Computed values

formula & system & theory & height of the nitrogen atom over the uppermost atoms of the pristine surface [Å] & shortest N–Rh distance [Å] & net charge on nitrogen (Bader partitioning) [e] \\
\hline
the transition state for diffusion of N into the stepped Rh(211) surface & 1.4 N atoms/nm², between its most stable site on the surface and that up to 2.15 Å deep & rev-vdW-DF2 & -0.64 & 1.81 & -0.72 \\